DFT results

crystal  space group  theory  formation energy [eV per atom]  experimental value
copper(II) aluminate  Imma  r2SCAN+U  -2.6  CuAl2O4 (Fd-3m): formation enthalpy = -1823 kJ/mol (298 K)